magnesium thioindate (I-42m, No. 121) was studied in HSE, where its computed least direct gap equals 2.79 eV, its density equals 3.54 g/cm³ and its energy above competing phases equals 24 meV/atom. In the lab, MgIn2S4 (spinel, Fd-3m) shows a density of 4.132 g/cm³ (X-ray density).
Within r²SCAN, Pt6LaSrP2 (P-4m2, No. 115) is found to have a formation energy of -1.0 eV/atom.
ordered CsMg4Sb0.375As2.625 (P4mm, No. 99) was studied in r²SCAN, where its shear modulus equals 20 GPa and its Young's modulus equals 48 GPa.
Within r²SCAN, In3CdMgCu3Si4S16 (P-4, No. 81) is found to have a volume of 22 Å³/atom.
Within r²SCAN+rVV10, WSeS (P-3m1) is found to have a bulk modulus of 56 GPa.
Within r²SCAN, Ir5FeLu2B2 (P4/mbm, No. 127) (elements: metals) is found to have an energy of the cheapest swap of two unlike atoms of 2.06 eV.
Within r²SCAN, RuHfLa2O6 (P2_1/c, No. 14) is found to have a volume of 13 Å³/atom.
Within r²SCAN, Th2ScSi2 (P4/mbm) is found to have a bulk modulus of 95 GPa.